DFT results

Compound & System & Functional & Be–O distance (6th nearest O among the neighbors of Be and of its original site) [Å] & Be–O bond-stretching force constant (6th closest O atom among the neighbours of Be and of its original site) [eV/Å²] \\
\hline
cassiterite (tin dioxide) & Be replacing Sn, charge state -2, Be relaxed off-center & PBEsol & 2.59 & -1.6 \\